{"compound": "tetragonal NbAu(110)", "space_group": "No. 123", "system": "12.0 Å thick layer", "method": "rev-vdW-DF2", "remark": "doubtful: it includes the strain energy of another functional's geometry", "surface energy [J/m2]": 2.0}
{"compound": "hexagonal LaIrSb", "space_group": "No. 189", "method": "MVS", "density of states within about 0.2 eV of the Fermi level [states/eV per atom]": 0.465}
{"compound": "24R-SiC", "space_group": "R3m", "system": "Cu substituting for Si (site 5 of 8), 3.12% Cu", "method": "r²SCAN+D3(BJ)-ATM", "remark": "doubtful: the moment doesn't fit the electron count, so bands are partly filled on this k-mesh", "net spin moment of the cell [μB]": 1.625, "largest spin moment on one atom [μB]": 0.329}
{"compound": "orthorhombic La5Pd2Ga", "space_group": "No. 69", "system": "Pd_i^×, 32 atoms per supercell, pure elements as reference", "method": "PBEsol", "formation energy [eV]": -0.7}